Simulation summary

triclinic HgCd3S4 [P1], neutral missing Cd atom (site 4 of 6), periodic cell with 32 atoms / r2SCAN / average displacement of first-nearest-neighbor atoms away from the defect site -0.089 angstrom / maximum displacement of a host atom from its unrelaxed position 0.173 angstrom
Sc8FeCu2 [C2/m], neutral Fe-on-Cu antisite, 33-atom cell / r2SCAN / average displacement of first-nearest-neighbor atoms away from the defect site -0.057 angstrom / maximum displacement of a host atom from its unrelaxed position 0.107 angstrom
orthorhombic Sn3Ge5 [Pmm2], neutral missing Sn atom (site 2 of 3), periodic cell with 32 atoms / r2SCAN / average displacement of first-nearest-neighbor atoms away from the defect site -0.373 angstrom / maximum displacement of a host atom from its unrelaxed position 0.587 angstrom
rhombohedral AlCuCaBa [R3m], neutral missing Al atom, periodic cell with 28 atoms / r2SCAN / average displacement of first-nearest-neighbor atoms away from the defect site 0.200 angstrom / maximum displacement of a host atom from its unrelaxed position 0.206 angstrom